First-principles data

crystal & system & theory & remark & result \\
\hline
Ta solute atom at the Σ3 (112) symmetric tilt grain boundary about [1-10] in fcc Rh & one solute per 0.71 nm² of boundary area & RPBE & only its sign in r2SCAN was checked against measurements & Rice-Wang change in the work of separation per solute atom (negative if embrittling) (solute at its most stable site on either fracture surface) -0.34 eV \\
interstitial B at the Σ7 (321)[-111] symmetric tilt grain boundary in CsCl-type RuAl & one solute per 1.00 nm² of boundary area & RPBE & not checked against measurements & Rice-Wang change in the work of separation per solute atom (negative if embrittling) (solute at its most stable site on either fracture surface) -0.27 eV \\
interfacial Ti at coincident Ru(0001)/TiN(001) & area per solute 1.01 nm², supercell with 16:11 surface cells, rotation angle 4.3°, in-plane strains in TiN of 3.1% and -0.2% & DFT-PBEsol & the same calculation in r2SCAN missed its lab check; an idealized interface, with no sites tried inside the TiN & Rice-Wang change in the work of separation per solute atom (negative if embrittling) (solute on the Ru fracture surface) 0.27 eV \\
interstitial H at the metastable form of the coincidence interface of tetragonal MoSi2(110) with O-terminated α-quartz SiO2(0001) & one solute atom per 1.59 nm², matched at 9:7 surface cells, rotated by 19°, SiO2 strained by 4.4% and 4% & DFT-r2SCAN & this method missed its lab check; an idealized interface, with no sites tried inside the SiO2; the partner has distorted; the clean interface may be only metastable; the host has moments that may be an artifact; the fracture surfaces are metastable; the conductor would break within itself first; the bare oxygen-rich face may have a lower form & Rice-Wang change in the work of separation per solute atom (negative if embrittling) (solute on the MoSi2 fracture surface) -0.01 eV; change in the work of separation per area (solute on the MoSi2 fracture surface) 0.00 J/m² \\
hcp-Ru STGB (10-11)[1-210] with Mg solute & one solute per 0.66 nm² of boundary area & DFT-PBEsol & only its sign in r2SCAN was checked against measurements & Rice-Wang change in the work of separation per solute atom (negative if embrittling) (solute at its most stable site on either fracture surface) -1.78 eV \\
Au segregated to the coincidence interface between Cu(111) and Ru(0001) & one impurity atom per 0.72 nm², near-coincidence match of 13:12 surface cells, in-plane rotation 16.1°, misfit accommodated by straining the ruthenium -2.7% and -2.7% & DFT-PBEsol & the same calculation in r2SCAN missed its lab check; an idealized interface, with no sites tried inside the Ru; the conductor would break within itself first & Rice-Wang change in the work of separation per solute atom (negative if embrittling) (solute on the Ru fracture surface) 0.22 eV \\
Sn at the coincidence interface of Cu(111) with Si-terminated 3C-SiC(111) & one solute atom per 0.72 nm², matched at 13:9 surface cells, rotated by 13.9°, SiC strained by -1.4% and -1.4% & DFT-PBEsol & the same calculation in r2SCAN missed its lab check; an idealized interface, with no sites tried inside the SiC; the conductor would break within itself first & Rice-Wang change in the work of separation per solute atom (negative if embrittling) (solute on the Cu fracture surface) -1.23 eV \\
C at the coincidence boundary between Cu (111) and hexagonal wurtzite AlN (0001) terminated by Al & area per solute 0.72 nm², supercell with 13:9 surface cells, rotation angle 13.9°, in-plane strains in AlN of -2.2% and -2.2% & RPBE & the same calculation in r2SCAN missed its lab check; an idealized interface, with no sites tried inside the AlN; the conductor would break within itself first; includes a transfer of charge that parted faces wouldn't have & Rice-Wang change in the work of separation per solute atom (negative if embrittling) (solute on the AlN fracture surface) -1.03 eV \\